DFT results

Hf0.5Zr0.5O2 (polar orthorhombic Pca2₁) doped with Sc on 6.25% of the cation sublattice and charge-balanced by vacancies on 1.56% of O sites, (111) film, -3% biaxial strain, Hf15Zr15Sc2O63 SQS cell, homogeneous polarization switching via the tetragonal phase
functional: DFT-LDA
remark: the same calculation in r2SCAN+rVV10 missed its lab check; probably an upper bound; real films switch at far lower fields
Ec (intrinsic, max. path slope, forward): 7.8 MV/cm
homogeneous-switching coercive field from the path's steepest slope, backward: 9.2 MV/cm

Co–Xe pair (neutral atoms, isolated), lowest electronic state found, positive when Xe carries the partial positive charge
functional: scalar-relativistic r²SCAN
electric dipole moment at an internuclear distance of 2.2 Å: 3.23 D
electric dipole moment at an internuclear distance of 2.4 Å: 2.99 D
electric dipole moment at an internuclear distance of 2.6 Å: 2.66 D
electric dipole moment at an internuclear distance of 2.8 Å: 2.27 D

CaZrO3 perovskite, (111) epilayer, in-plane strain -2%, space group P21/c, pseudocubic a ≤ b ≤ c, monodomain, strain clamped, T = 0 K
functional: DFT (PBEsol)
remark: not checked against measurements
secant permittivity along the film normal between ±1 MV/cm: 40.5
induced out-of-plane polarisation at a field of 1 MV/cm: 3.50 μC/cm²
dielectric energy storage density under a field of 1 MV/cm perpendicular to the film: 1.74 J/cm³

gas-phase DEA reaction YH2 + e⁻ → YH⁻ + H
functional: ωB97M-V//ωB97X-D3(BJ)
remark: not checked against measurements
thermodynamic threshold energy at 0 K: 2.38 eV

alpha-aluminium oxide (R-3c), Be-for-Al substitution (Be_Al), lowest-energy configuration for each charge state
functional: HSE06 hybrid DFT
remark: the supercell may bias an open shell's anisotropy; not checked against measurements
defect level E(0/-1) − Ev, hydrostatic strain with ΔV/V₀ = -1.5%: 1.163 eV
defect level E(0/-1) − Ev, hydrostatic strain with ΔV/V₀ = +1.5%: 1.198 eV
ε(0/-1) − E_VBM at -2% biaxial (001) strain: 1.121 eV
ε(0/-1) − E_VBM at +2% biaxial (001) strain: 1.052 eV
thermodynamic transition level (0/-1) relative to the valence band maximum, uniaxial stress along [100] giving -1% strain, energetically preferred orientation: 1.177 eV
thermodynamic transition level (0/-1) relative to the valence band maximum, uniaxial stress along [100] giving +1% strain, energetically preferred orientation: 1.166 eV

B-tantalum(V) oxide, C-for-Ta substitution (C_Ta)
functional: r2SCAN meta-GGA
remark: this charge state isn't settled
nearest-neighbour C–O distance, charge state +3: 1.28 angstrom
off-center displacement of C (charge state +3): 1.39 angstrom
nearest-neighbour C–O distance, charge state +2: 1.29 angstrom
off-center displacement of C (charge state +2): 1.38 angstrom
nearest-neighbour C–O distance, charge state -1: 1.25 angstrom
off-center displacement of C (charge state -1): 1.14 angstrom

α-cristobalite SiO2 (101) with silanol number αOH = 4.9 nm⁻² (single silanols), N atom (in CH4Cl2HfN; bonded to H, C and Hf; accepting an H bond from O) of the adsorbed product of the step O-HfCl3* + MeNH2 → O-HfCl2(NHMe)* + HCl (earlier: HfCl4 binds at O-H and loses Cl as HCl), coverage = 0.61/nm2
functional: r²SCAN ΔSCF on r²SCAN+rVV10 geometries
remark: its lab check passed, but had no case like this; the product may have lower forms
BE(N 1s) relative to E_vac of the surface prior to adsorption (single-line experimental calibration): 403.78 eV

4H-carborundum, H-B pair (H_i–B_Si), lowest-energy configuration for each charge state
functional: HSE06 hybrid DFT
remark: not checked against measurements
defect level E(0/-1) − Ev, hydrostatic strain with ΔV/V₀ = -1.5%: 3.095 eV
defect level E(0/-1) − Ev, hydrostatic strain with ΔV/V₀ = +1.5%: 3.056 eV
ε(0/-1) − E_VBM at +2% biaxial (001) strain: 2.957 eV
ε(0/-1) − E_VBM under [100] uniaxial stress at -1% strain: 3.009 eV
ε(0/-1) − E_VBM under [100] uniaxial stress at +1% strain: 3.035 eV

ZrO2 in the polar orthorhombic Pca2_1 structure with Y replacing 6.25% and Ga replacing 6.25% of the cations, charge-balanced by vacancies on 3.12% of the O sites, unstressed, one Zr28Y2Ga2O62 SQS, uniform polarization inversion, SA-type oxygen displacement across the cation planes, Pbcm structure on the path
functional: r²SCAN+rVV10
mean anion travel with respect to the cation sublattice: 0.845 angstrom
anion effective charge Z_eff averaged over its displacement: -2.01 e

monolayer MoS2, after replacing 11.5 S per nm² by Cl, 1.40 nm² cell
functional: r²SCAN+rVV10
remark: from a provisional projection
arithmetic mean of the Cl-Mo ICOHP over added Cl atoms bonded to 3 Mo: -2.28 eV
mean Cl-Mo bond order (ICOBI) for added Cl bonded to 3 Mo: 0.33

gallium(III) nitride, H-vacancy pair (H_i–V_N), charge +1, spin 1/2, about Cs symmetry, nucleus: Ga with 1 H at 1.79 Å and 3 N at 1.90 to 1.93 Å, 3.43 Å from the atom with the most spin
functional: HSE06 hybrid DFT
remark: this charge is never the stable one; the isotropic part lacks core polarization
⁶⁹Ga isotropic hyperfine coupling: 54.1 MHz
⁶⁹Ga anisotropic hyperfine parameter b (A∥ = a + 2b): 5.99 MHz

gas-phase electron–MnCl(CO) collision process yielding the Mn(CO)⁺ fragment ion, a neutral Cl atom and 2 free electrons
functional: r²SCAN-D4//ωB97X-D3(BJ)
remark: not checked against measurements
thermodynamic threshold energy at 0 K: 11.45 eV

interfacial S in the Cu(111)/Si3N4(0001) coincidence interface (beta polymorph of Si3N4), 1 solute per 0.50 nm², 9:1 surface unit cell match, twist angle 0°, Si3N4 strain -0.3% and -0.3%
functional: DFT (PBEsol)
remark: not checked against measurements; an idealized interface, with no sites tried inside the Si3N4
segregation energy at the most stable site, relative to a substitutional site in bulk Cu (negative = favorable segregation): -0.55 eV

Mo_Co at the Σ11 (113)[1-10] symmetric tilt grain boundary in CaF2-type CoSi2, one solute per 0.94 nm² of boundary area
functional: RPBE
remark: not checked against measurements; the fracture surfaces are metastable
Rice-Wang change in cleavage work per impurity atom (negative when embrittling), impurity left in place on cleavage: 0.38 eV

germanium, Ir at a substitutional site (Ir_Ge), total magnetic moment 1 μB for q = 0 and 0 μB for q = -1
functional: r2SCAN meta-GGA
remark: the spin is unsure; one charge would lose its carrier to a band
total mass-weighted distortion ΔQ (0/-1): 5.76 amu^½ Å
max. atomic displacement, 0/-1: 0.22 angstrom

MoC (P-6m2), Mo migration by the vacancy mechanism, self-diffusion, rich limits set by the pure elements or spontaneous vacancies, ignoring other compounds
functional: optB86b-vdW on r²SCAN geometries
remark: the same calculation in r2SCAN missed its lab check; diffusion in real samples may be far faster
Mo-rich activation energy for diffusion via equilibrium vacancies: 9.25 eV
C-rich activation energy for diffusion via equilibrium vacancies: 8.80 eV

β-Ga2O3 (C2/m), C on O's site, on the O site with 3 Ga neighbours at a mean 1.91 Å, net spin 0 μB at charge +4 and 1 μB at charge +3, in a metastable form at charge +4
functional: HISS
remark: it has rearranged away from the named sites; one charge is never the lowest (negative U); an unsure charge correction; the host also self-traps holes; such values missed their lab check
emission linewidth at 0 K for hole capture by the +3 charge state: 0.64 eV

bare Mo(110) vs. the (0001) face of β-Si3N4 with 6.0 OH and 6.0 NH per nm², initial uptake of tetrakis(dimethylamido)molybdenum with no inhibitor, precursor partial pressure 10 Pa
functional: transition-state theory on rev-vdW-DF2//r²SCAN+rVV10 (no better than guessing on published processes)
remark: this method missed its lab check on sticking probabilities; first steps on ideal surfaces, not a film's selectivity; the slab has a lower form; this approach missed its lab check on selectivity; uptake on Mo(110) may be too high; uptake on hydroxylated Si3N4 is rough
decades of uptake selectivity, Mo(110) over hydroxylated Si3N4, at 150 °C: 6.6
decades of uptake selectivity, Mo(110) over hydroxylated Si3N4, at 250 °C: 6.9
decades of uptake selectivity, Mo(110) over hydroxylated Si3N4, at 350 °C: 7.0

decomposition step of surface-bound cyclic C(CH3)CH2CH2CH2CH2 to cyclic C(CH3)CH2CH2CH2CH plus adsorbed H on Pt(111)
functional: RPBE//rev-vdW-DF2
transition-state energy relative to the adsorbed reactant: 0.62 eV

the gas-phase reaction BiH2(OiPr) → BiH2 + OiPr
functional: ωB97M-V//PBE0-D3(BJ)
remark: not checked against measurements
BDE_298: 229.2 kJ/mol
free energy change ΔG for the reaction at 298 K, 1 bar: 181 kJ/mol
free energy change ΔG for the reaction at 500 K, 1 bar: 147 kJ/mol
free energy change ΔG for the reaction at 700 K, 1 bar: 113 kJ/mol

elementary step CH3NH* → CH2NH* + H* on Si-terminated MoSi2(10-11) (hexagonal phase)
functional: rev-vdW-DF2
remark: not checked against measurements
energy change of the surface reaction, each species adsorbed on its own: 0.18 eV

H-terminated Si(100)-(2×1) (one H per dimer atom), Cl atom (in AlCl2; bonded to Al; one of 2 alike) of the adsorbed product of the step Si-H* + AlCl3 → Si-AlCl2* + HCl, coverage = 0.85/nm2
functional: r²SCAN on r²SCAN+rVV10 geometries
remark: the product may have lower forms
atoms-in-molecules (AIM) charge on Cl in the ground state: -0.80 e
Bader charge on Cl in the core-hole state, including the charge of the hole: 0.01 e
Bader electrons gained by the adsorbate upon core-hole creation (overestimates the charge transfer): 0.36

Ru (0001), bare, reaction TiCl4 → TiCl3* + Cl* at a full inhibitor layer of acetylacetone (enol) (bound by Hacac → C5H7O2* + ½ H2; 2.5 per nm²), 1.57 nm² of surface per supercell
functional: rev-vdW-DF2//r²SCAN+rVV10
remark: not checked against measurements; other bonds change too; the inhibitors move aside, over an unknown barrier
reaction energy to the adsorbed products, relative to the separated reactants: -0.94 eV

tetragonal BaTiO3 (P4mm), Cr on Ti's site
functional: DD-RSH-CAM
remark: the perfect host is probably unstable at 0 K
nearest-neighbour Cr–O distance, charge state +2: 1.61 angstrom
off-center displacement of Cr (charge state +2): 0.21 angstrom
nearest-neighbour Cr–O distance, charge state +1: 1.70 angstrom
off-center displacement of Cr (charge state +1): 0.19 angstrom
nearest-neighbour Cr–O distance, charge state 0: 1.72 angstrom
off-center displacement of Cr (charge state 0): 0.02 angstrom